Simulation summary

According to transition-state theory on optB88-vdW//r2SCAN+rVV10, (cyclopentadienyl)tris(dimethylamido)hafnium adsorbed on a full inhibitor layer of isopropanol (bound by iPrOH → C3H7O* + ½ H2; 3.8 per nm²), less one molecule per cell, on bare Ru(0001) surface (1.57 nm² cell) (remark: not checked against measurements; with estimated vibrations) has a Arrhenius activation energy of molecular desorption (250 °C) of 1.30 eV, a log10 of the rate constant of molecular desorption in s⁻¹ (150 °C) of 8.3 and a log10 of the rate constant of molecular desorption in s⁻¹ (250 °C) of 11.3.

According to transition-state theory on rev-vdW-DF2//r2SCAN+rVV10, PH3 adsorbed on OH-terminated amorphous HfO₂ (6.7 OH nm⁻²) (1.19 nm² cell) (remark: not checked against measurements; one patch of a glass that a learned potential made) has a Arrhenius activation energy of molecular desorption (250 °C) of 0.38 eV, a log10 of the rate constant of molecular desorption in s⁻¹ (150 °C) of 10.3, a log10 of the rate constant of molecular desorption in s⁻¹ (250 °C) of 11.2, a log10 of the rate constant of molecular desorption in s⁻¹ (350 °C) of 11.8 and a log10 of the rate constant of molecular desorption in s⁻¹ (450 °C) of 12.2.

According to transition-state theory on optB88-vdW//r2SCAN+rVV10, Mo(CO)6 adsorbed on a full inhibitor layer of 2,2,6,6-tetramethyl-3,5-heptanedione (enol) (bound by Hthd → C11H19O2* + ½ H2; 1.3 per nm²), less one molecule per cell, on bare Mo(110) surface (1.54 nm² cell) (remark: not checked against measurements; the adsorbed molecule has taken so much charge that it has all but reacted; with estimated vibrations) has a Arrhenius activation energy of molecular desorption (250 °C) of 4.60 eV, a log10 of the rate constant of molecular desorption in s⁻¹ (150 °C) of -34.3, a log10 of the rate constant of molecular desorption in s⁻¹ (250 °C) of -23.8 and a log10 of the rate constant of molecular desorption in s⁻¹ (350 °C) of -16.7.

At the transition-state theory on HSE06-D3(BJ)//r2SCAN+rVV10 level, (1,3-cyclohexadiene)(p-cymene)ruthenium adsorbed on Si(100)-(2×1), with one H on each dimer atom (1.18 nm² cell) (remark: not checked against measurements; crowded by its periodic images) shows a Arrhenius activation energy of molecular desorption (250 °C) of 0.82 eV, a log10 of the rate constant of molecular desorption in s⁻¹ (150 °C) of 8.5, a log10 of the rate constant of molecular desorption in s⁻¹ (250 °C) of 10.4, a log10 of the rate constant of molecular desorption in s⁻¹ (350 °C) of 11.6 and a log10 of the rate constant of molecular desorption in s⁻¹ (450 °C) of 12.5.

According to transition-state theory on rev-vdW-DF2//r2SCAN+rVV10, MoO2Cl2 adsorbed on a full inhibitor layer of CF3C2H4SH (bound by CF3C2H4SH + OH* → C3H4SF3* + H2O; 2.7 per nm²) on amorphous Al2O3 with 7.2 OH per nm² (1.11 nm² cell) (remark: not checked against measurements; one patch of a glass that a learned potential made; the slab has a lower form; with estimated vibrations) has a Arrhenius activation energy of molecular desorption (400 °C) of 1.04 eV, a log10 of the rate constant of molecular desorption in s⁻¹ (250 °C) of 7.2, a log10 of the rate constant of molecular desorption in s⁻¹ (400 °C) of 9.5 and a log10 of the rate constant of molecular desorption in s⁻¹ (550 °C) of 10.9.

According to transition-state theory on optB88-vdW//r2SCAN+rVV10, tricarbonyl(trimethylenemethane)ruthenium adsorbed on a full inhibitor layer of benzoic acid (bound by PhCOOH + OH* → C7H5O2* + H2O; 0.7 per nm²) on methylated a-SiO₂ (SiOCH model) with 2.8 Si-CH₃ and 1.4 OH per nm² (1.45 nm² cell) (remark: not checked against measurements; one patch of a glass that a learned potential made; the slab may have a lower form; with estimated vibrations) has a Arrhenius activation energy of molecular desorption (250 °C) of 0.69 eV, a log10 of the rate constant of molecular desorption in s⁻¹ (150 °C) of 9.3, a log10 of the rate constant of molecular desorption in s⁻¹ (250 °C) of 10.9 and a log10 of the rate constant of molecular desorption in s⁻¹ (350 °C) of 12.0.

According to transition-state theory on r2SCAN+rVV10, RuO4 adsorbed on a full inhibitor layer of trichloro(propyl)silane (bound by Si(nPr)Cl3 + H* → SiC3H7Cl2* + HCl; 2.6 per nm²), less one molecule per cell, on amorphous Si₃N₄ with surface densities of 4.3 NH₂ and 4.3 NH per nm² (1.16 nm² cell) (remark: not checked against measurements; one patch of a glass that a learned potential made; the slab has a lower form; with estimated vibrations) has a Arrhenius activation energy of molecular desorption (250 °C) of 0.50 eV, a log10 of the prefactor of molecular desorption in s⁻¹ (250 °C) of 15.4, a log10 of the rate constant of molecular desorption in s⁻¹ (150 °C) of 9.4, a log10 of the rate constant of molecular desorption in s⁻¹ (250 °C) of 10.6 and a log10 of the rate constant of molecular desorption in s⁻¹ (350 °C) of 11.3.

According to transition-state theory on r2SCAN+rVV10, (cyclopentadienyl)tris(dimethylamido)hafnium adsorbed on a full inhibitor layer of pyridine (bound by pyridine → C5H4N* + ½ H2; 4.7 per nm²), less one molecule per cell, on bare W(110) surface (1.48 nm² cell) (remark: not checked against measurements; with estimated vibrations) has a Arrhenius activation energy of molecular desorption (250 °C) of 1.03 eV, a log10 of the prefactor of molecular desorption in s⁻¹ (250 °C) of 19.1, a log10 of the rate constant of molecular desorption in s⁻¹ (150 °C) of 6.9, a log10 of the rate constant of molecular desorption in s⁻¹ (250 °C) of 9.2 and a log10 of the rate constant of molecular desorption in s⁻¹ (350 °C) of 10.8.

At the transition-state theory on rev-vdW-DF2//r2SCAN+rVV10 level, tricarbonyl(trimethylenemethane)ruthenium adsorbed on a full inhibitor layer of bis(dimethylamino)dimethylsilane (bound by SiMe2(NMe2)2 → SiC6H17N2* + ½ H2; 0.7 per nm²) on bare Co(0001) surface (1.47 nm² cell) (remark: not checked against measurements; with estimated vibrations) shows a Arrhenius activation energy of molecular desorption (250 °C) of 2.29 eV, a log10 of the rate constant of molecular desorption in s⁻¹ (150 °C) of -9.1, a log10 of the rate constant of molecular desorption in s⁻¹ (250 °C) of -3.9 and a log10 of the rate constant of molecular desorption in s⁻¹ (350 °C) of -0.3.

According to transition-state theory on r2SCAN+rVV10, (cyclopentadienyl)tris(dimethylamido)hafnium adsorbed on a full inhibitor layer of HCOOH (bound by HCOOH → CHO2* + ½ H2; 6.7 per nm²) on bare Cu(111) surface (1.48 nm² cell) (remark: not checked against measurements; with estimated vibrations) has a Arrhenius activation energy of molecular desorption (250 °C) of 0.83 eV, a log10 of the prefactor of molecular desorption in s⁻¹ (250 °C) of 19.1, a log10 of the rate constant of molecular desorption in s⁻¹ (150 °C) of 9.2, a log10 of the rate constant of molecular desorption in s⁻¹ (250 °C) of 11.1 and a log10 of the rate constant of molecular desorption in s⁻¹ (350 °C) of 12.4.

According to transition-state theory on rev-vdW-DF2//r2SCAN+rVV10, butanethiol adsorbed on bare TiN(100) surface (1.16 nm² cell) (remark: not checked against measurements) has a Arrhenius activation energy of molecular desorption (250 °C) of 0.83 eV, a log10 of the rate constant of molecular desorption in s⁻¹ (150 °C) of 7.6, a log10 of the rate constant of molecular desorption in s⁻¹ (250 °C) of 9.6, a log10 of the rate constant of molecular desorption in s⁻¹ (350 °C) of 10.8 and a log10 of the rate constant of molecular desorption in s⁻¹ (450 °C) of 11.7.

At the transition-state theory on rev-vdW-DF2//r2SCAN+rVV10 level, TiCl4 adsorbed on OH-terminated disordered RuO₂ layer on Ru(0001) at 3.8 OH/nm², modelling native ruthenium oxide (1.57 nm² cell) (remark: not checked against measurements; a structure isn't fully relaxed; its electronic state is in doubt; one patch of a glass that a learned potential made; the reference surface relaxed to a lower form) shows a Arrhenius activation energy of molecular desorption (250 °C) of 1.91 eV, a log10 of the rate constant of molecular desorption in s⁻¹ (150 °C) of -5.6, a log10 of the rate constant of molecular desorption in s⁻¹ (250 °C) of -1.2, a log10 of the rate constant of molecular desorption in s⁻¹ (350 °C) of 1.7 and a log10 of the rate constant of molecular desorption in s⁻¹ (450 °C) of 3.8.

According to transition-state theory on r2SCAN+rVV10, tetrakis(tert-butoxo)hafnium adsorbed on amorphous MoO₃, OH coverage 4.1 nm⁻² (native MoOx model) (1.46 nm² cell) (remark: not checked against measurements; one patch of a glass that a learned potential made) has a Arrhenius activation energy of molecular desorption (250 °C) of 1.34 eV, a log10 of the prefactor of molecular desorption in s⁻¹ (250 °C) of 23.1, a log10 of the rate constant of molecular desorption in s⁻¹ (150 °C) of 7.1, a log10 of the rate constant of molecular desorption in s⁻¹ (250 °C) of 10.1 and a log10 of the rate constant of molecular desorption in s⁻¹ (350 °C) of 12.2.

According to transition-state theory on optB88-vdW//r2SCAN+rVV10, tetrakis(dimethylamido)hafnium adsorbed on bare CoSi2(111), ending in a Si-Co-Si trilayer (1.10 nm² cell) (remark: not checked against measurements) has a Arrhenius activation energy of molecular desorption (250 °C) of 2.88 eV, a log10 of the rate constant of molecular desorption in s⁻¹ (150 °C) of -9.4, a log10 of the rate constant of molecular desorption in s⁻¹ (250 °C) of -2.8, a log10 of the rate constant of molecular desorption in s⁻¹ (350 °C) of 1.6 and a log10 of the rate constant of molecular desorption in s⁻¹ (450 °C) of 4.8.

At the transition-state theory on r2SCAN+rVV10 level, HfCl4 adsorbed on a full inhibitor layer of 3-hexyne (bound by hexyne + H* → C6H11*; 2.7 per nm²) on OH-terminated amorphous TiO₂ (4.1 OH nm⁻²) (1.46 nm² cell) (remark: not checked against measurements; one patch of a glass that a learned potential made; with estimated vibrations) shows a Arrhenius activation energy of molecular desorption (250 °C) of 1.92 eV, a log10 of the prefactor of molecular desorption in s⁻¹ (250 °C) of 17.8, a log10 of the rate constant of molecular desorption in s⁻¹ (150 °C) of -5.1, a log10 of the rate constant of molecular desorption in s⁻¹ (250 °C) of -0.7 and a log10 of the rate constant of molecular desorption in s⁻¹ (350 °C) of 2.3.

At the transition-state theory on ωB97M-V//r2SCAN+rVV10 level, (benzene)(1,3-cyclohexadiene)ruthenium adsorbed on amorphous Ta2O5 with 4.7 OH per nm² (1.27 nm² cell) (remark: not checked against measurements; one patch of a glass that a learned potential made; the slab has a lower form) shows a Arrhenius activation energy of molecular desorption (250 °C) of 1.24 eV, a log10 of the rate constant of molecular desorption in s⁻¹ (150 °C) of 3.3, a log10 of the rate constant of molecular desorption in s⁻¹ (250 °C) of 6.1, a log10 of the rate constant of molecular desorption in s⁻¹ (350 °C) of 8.0 and a log10 of the rate constant of molecular desorption in s⁻¹ (450 °C) of 9.4.